{"formula": "Ta2O5", "sg": "Cmmm", "xc": "PW91", "direction-averaged hole mass m_h (harmonic mean) [m0]": 2.268}
{"formula": "Ga₆P₄SbAs", "sg": "Cm", "xc": "MACE-MPA-0+D3(BJ) (machine-learned potential)", "cell volume per atom [A^3/atom]": 22}
{"formula": "delafossite LuAgO₂", "xc": "PET-OMAD-S (machine-learned potential)", "cell volume per atom [A^3/atom]": 15}
{"formula": "β-Ge3N4", "sg": "P63/m", "case": "-1.5% biaxial strain in the (0001) plane", "xc": "DFT-PBEsol", "cell volume per atom [A^3/atom]": 12}
{"formula": "FePtPdNi", "sg": "Pmmm", "xc": "optB86b-vdW", "magnetization M [μB per atom]": 1.1}
{"formula": "ZrW₂TiSi₄", "sg": "Pmm2", "case": "at 16 GPa", "xc": "DFT-PBE", "density of states within about 0.2 eV of the Fermi energy [states/eV per atom]": 0.349}
{"formula": "InSbSe₂Te", "sg": "R3m", "case": "-1% biaxial strain in the (0001) plane", "xc": "PBE+D3(BJ)", "cell parameter a [Å]": 4.080, "c-axis lattice parameter [Å]": 28.38, "ρ_calc [g/cc]": 6.359, "mean nearest-neighbor separation [Å]": 2.844, "minimum first-shell coordination distance d_min of Se [Å]": 2.802, "maximum first-shell bond length around selenium [Å]": 2.999}
{"formula": "Fe₈PtNi₃", "sg": "P3̄m1", "case": "+1.5% uniaxial strain along [0001]", "xc": "MACE-MPA-0 (machine-learned potential)", "cell volume per atom [A^3/atom]": 12}